Simulation summary

[HSE06-D3(BJ)//r2SCAN+rVV10] (110) surface of AlAs, otherwise clean, reaction PH2* → PH* + H* (decomposition of an adsorbed fragment; the group's H moves to a surface Al atom that is two bonds from its site, and its P atom bonds to a surface As atom that is three or more bonds from its site) at two bonded surface atoms (Al-PH2 and As-H), 1.36 nm² cell (remark: its k-points omit Γ, so the gap may be too wide): computed energy gap of the unreacted thin slab including surface states = 2.27 eV, E_HOMO (slab, vs. vacuum, before reaction) = -6.09 eV, E_LUMO − E_vac of the slab before reaction = -3.82 eV, computed thin-slab band gap including surface states with the products adsorbed = 2.16 eV
[HSE06-D3(BJ)//r2SCAN+rVV10] Ge(111) with a single hydrogen atom chemisorbed on each first-layer germanium atom, etch step (*Ge)GeH2F + HF(g) → *GeH + GeH2F2(g) (HF breaking the last Ge-Ge back bond), 1.25 nm² cell (remark: its k-points omit Γ, so the gap may be too wide): computed E_gap (thin slab, incl. surface states, before reaction) = 1.82 eV, HOMO level of the slab before the etch step (E_vac = 0) = -5.00 eV, vacuum-aligned LUMO level of the starting slab = -3.18 eV, computed thin-slab energy gap at the reaction saddle point, taking surface states into account = 1.83 eV, computed gap between the highest occupied and lowest unoccupied levels of the thin slab, surface states included, after the step and loss of any gaseous product = 1.82 eV, vacuum-aligned highest occupied level of the product slab, free of gaseous products = -4.87 eV
[HSE06-D3(BJ)//r2SCAN+rVV10] clean 2×1-reconstructed Si(001), reaction Ge2H6(g) → Ge2H5* + H* (dissociative adsorption) at facing atoms of two dimer rows (bare Si and bare Si), 2.36 nm² cell (remark: its k-points omit Γ, so the gap may be too wide): computed energy gap of the unreacted thin slab including surface states = 0.94 eV, E_HOMO (slab, vs. vacuum, before reaction) = -5.50 eV, E_LUMO − E_vac of the slab before reaction = -4.56 eV
[HSE06-D3(BJ)//r2SCAN+rVV10] amorphous Si3N4 with 4.3 NH2 and 4.3 NH per nm², etch step (*N)2(*NH)Si(NH2) + HF(g) + NH3(g) → (*N)2SiF(NH2)···*NH2 + NH3(g) (HF adding across the Si-N back bond (to *NH), with NH3 as the proton's relay), at the Si that starts bonded to N at 1.71, N at 1.71, N at 1.81 and N at 1.85 Å, 1.16 nm² cell (remark: one patch of a glass that a learned potential made; one site of one small amorphous model; the surface is metastable, as it has a lower form): computed E_gap (thin slab, incl. surface states, before reaction) = 4.34 eV, HOMO level of the slab before the etch step (E_vac = 0) = -5.17 eV, vacuum-aligned LUMO level of the starting slab = -0.83 eV
[HSE06-D3(BJ)//r2SCAN+rVV10] hydroxylated α-Al2O3(0001) surface bearing 15.3 bridging OH per nm², reaction O-H* + O-Zn(OH)* → (O)2Zn* + H2O (condensation; following O-H* + ZnMe2 → O-ZnMe* + CH4 and then O-ZnMe* + H2O → O-Zn(OH)* + CH4; the grafted Zn is bonded to one O and two OH of the surface), 1.37 nm² cell: computed energy gap of the unreacted thin slab including surface states = 5.82 eV, E_HOMO (slab, vs. vacuum, before reaction) = -6.95 eV, E_LUMO − E_vac of the slab before reaction = -1.13 eV, computed E_LUMO − E_HOMO of the thin slab in the TS configuration (surface states counted) = 4.97 eV, computed electronic gap of the thin slab model with its surface states following the reaction and release of any volatile product = 3.54 eV, vacuum-aligned highest occupied eigenvalue of the slab in the final state without any gas-phase product = -6.29 eV
[HSE06-D3(BJ)//r2SCAN+rVV10] α-cristobalite SiO2(101) with 4.9 single silanols per nm², reaction In-O-H* + Ti(OMe)4 → In-O-Ti(OMe)3* + MeOH (next cycle's ligand exchange; following O-H* + InMe3 → O-InMe2* + CH4 and then O-InMe2* + H2O → O-InMe(OH)* + CH4 and then O-InMe(OH)* + H2O → O-In(OH)2* + CH4; the grafted In is bonded to one O and one OH of the surface), 1.63 nm² cell (remark: the starting surface has a lower form): computed energy gap of the unreacted thin slab including surface states = 6.17 eV, E_HOMO (slab, vs. vacuum, before reaction) = -8.52 eV, E_LUMO − E_vac of the slab before reaction = -2.35 eV, computed E_LUMO − E_HOMO of the thin slab in the TS configuration (surface states counted) = 5.67 eV, computed electronic gap of the thin slab model with its surface states following the reaction and release of any volatile product = 5.50 eV, vacuum-aligned highest occupied eigenvalue of the slab in the final state without any gas-phase product = -7.58 eV
[HSE06-D3(BJ)//r2SCAN+rVV10] pristine AlN(11-20), reaction Ga(C2H5)3(g) → Ga(C2H5)2* + C2H5* (dissociative adsorption; Ga(C2H5)2 goes to the N atom and C2H5 to the Al atom) at two bonded surface atoms (bare Al and bare N), 1.07 nm² cell (remark: its k-points omit Γ, so the gap may be too wide): computed energy gap of the unreacted thin slab including surface states = 4.75 eV, E_HOMO (slab, vs. vacuum, before reaction) = -6.55 eV, E_LUMO − E_vac of the slab before reaction = -1.80 eV, computed E_LUMO − E_HOMO of the thin slab in the TS configuration (surface states counted) = 4.45 eV, computed thin-slab band gap including surface states with the products adsorbed = 4.06 eV
[HSE06-D3(BJ)//r2SCAN+rVV10] otherwise clean GaP(110), reaction H* + H* → H2(g) (recombinative desorption) at two top atoms that face each other across a trough (Ga-H and P-H), 1.25 nm² cell (remark: its k-points omit Γ, so the gap may be too wide): computed energy gap of the unreacted thin slab including surface states = 2.26 eV, E_HOMO (slab, vs. vacuum, before reaction) = -5.91 eV, E_LUMO − E_vac of the slab before reaction = -3.64 eV, computed E_LUMO − E_HOMO of the thin slab in the TS configuration (surface states counted) = 2.27 eV, computed electronic gap of the thin slab model with its surface states following the reaction and release of any volatile product = 2.34 eV, vacuum-aligned highest occupied eigenvalue of the slab in the final state without any gas-phase product = -6.04 eV
[HSE06-D3(BJ)//r2SCAN+rVV10] OH-terminated amorphous HfO2 (6.7 OH nm⁻²), reaction O-H* + AlMe2Cl → O-AlMeCl* + CH4 (first ligand exchange), 1.19 nm² cell (remark: one patch of a glass that a learned potential made; other bonds change too): computed E_LUMO − E_HOMO of the thin slab in the TS configuration (surface states counted) = 5.22 eV, computed electronic gap of the thin slab model with its surface states following the reaction and release of any volatile product = 5.31 eV, vacuum-aligned highest occupied eigenvalue of the slab in the final state without any gas-phase product = -7.32 eV, vacuum-aligned lowest empty level of the slab after reaction and purge of any gaseous product = -2.01 eV
[HSE06-D3(BJ)//r2SCAN+rVV10] 4H-SiC(0001), with one H on each top Si atom, etch step (*C)3Si• + XeF2(g) → (*C)3SiF + XeF(g) (the dangling bond taking F from XeF2), 0.98 nm² cell (remark: on the hexagonally stacked one of this polytype's two terraces): computed E_gap (thin slab, incl. surface states, before reaction) = 2.21 eV, HOMO level of the slab before the etch step (E_vac = 0) = -5.63 eV, vacuum-aligned LUMO level of the starting slab = -3.42 eV, computed gap between the highest occupied and lowest unoccupied levels of the thin slab, surface states included, after the step and loss of any gaseous product = 3.42 eV, vacuum-aligned highest occupied level of the product slab, free of gaseous products = -6.71 eV, vacuum-aligned lowest unoccupied level of the product slab, free of gaseous products = -3.29 eV
[HSE06-D3(BJ)//r2SCAN+rVV10] amorphous Ta2O5 with 4.7 OH per nm², reaction O-H* + O-Hf(C5H5)(NMe2)2* → (O)2Hf(C5H5)(NMe2)* + HNMe2 (later ligand exchange; following O-H* + HfCp(NMe2)3 → O-Hf(C5H5)(NMe2)2* + HNMe2; the grafted Hf is bonded to one O of the surface), 1.27 nm² cell (remark: one patch of a glass that a learned potential made; the starting surface has a lower form): computed energy gap of the unreacted thin slab including surface states = 3.66 eV, E_HOMO (slab, vs. vacuum, before reaction) = -5.97 eV, E_LUMO − E_vac of the slab before reaction = -2.32 eV, computed E_LUMO − E_HOMO of the thin slab in the TS configuration (surface states counted) = 3.95 eV, computed electronic gap of the thin slab model with its surface states following the reaction and release of any volatile product = 3.89 eV, vacuum-aligned highest occupied eigenvalue of the slab in the final state without any gas-phase product = -6.12 eV
[HSE06-D3(BJ)//r2SCAN+rVV10] amorphous InGaZnO4 with 6.9 OH per nm², reaction OH* + aniline → NHPh* + H2O (surface group's replacement), 1.16 nm² cell (remark: one patch of a glass that a learned potential made; other bonds change too): computed electronic gap of the thin slab model with its surface states following the reaction and release of any volatile product = 1.91 eV, vacuum-aligned highest occupied eigenvalue of the slab in the final state without any gas-phase product = -5.37 eV, vacuum-aligned lowest empty level of the slab after reaction and purge of any gaseous product = -3.46 eV